TaRh2Ga (I4/mmm) by DFT (PBEsol) -> theoretical VBM–CBM gap 0.00 eV
TiAu2Cu (P4/mmm) by PET-OMat-S (machine-learned potential) -> elastic stiffness coefficient c44 76.39 GPa, VRH Poisson's ratio 0.396
AcSCl (F-43m), under biaxial strain of -0.5% in the (111) plane by DFT (r2SCAN) (remark: without LO-TO splitting) -> highest optical phonon frequency at Γ 223 cm-1
ordered Cd0.5Hg0.5S (C2) by optB88-vdW (remark: doubtful: it includes the strain energy of another functional's geometry) -> energy relative to the composition-weighted average of HgS and CdS in their P3221 forms 15.34 meV per atom
MnPd5 (P-62m) by DFT (PBEsol) (remark: not the ground state) -> atomic volume 14.5 A^3/atom
B3N2P (I-4m2), uniaxial [110] strain of -1.6% by GFN1-xTB (tight binding) -> energy difference ΔE with respect to the unstrained lattice 2.752 meV per atom, longitudinal stress in uniaxial tension (+) or compression (−) -7.045 GPa
VNbMoP3 (R3), under biaxial strain of -0.8% in the (0001) plane by DFT (r2SCAN) -> atomic volume 14.5 A^3/atom
In2PbBi2 (C2/m) by PET-OMat-S (machine-learned potential) -> atomic volume 31.1 A^3/atom
SrAg2GaGe (Imm2) by HISS -> theoretical VBM–CBM gap 0.00 eV
LiTlGeF6 (P312) by DFT (PBEsol) -> hole effective mass (harmonic mean over directions) 1.208 mₑ, polycrystalline shear modulus in the Voigt-Reuss-Hill approximation 12.49 GPa, polycrystalline Young's modulus (Hill) 32.96 GPa, elastic stiffness coefficient c11 49.57 GPa, elastic stiffness coefficient c12 22.46 GPa
HgNi (Pm-3m), lattice parameters set to AuNi values by DFT (LDA) -> total magnetic moment per atom 0.00 Bohr magnetons per atom
ordered In0.25Al0.75P (Amm2), under 1.5 GPa pressure by DFT (PBEsol) (remark: without LO-TO splitting) -> highest optical phonon frequency at Γ 441 cm-1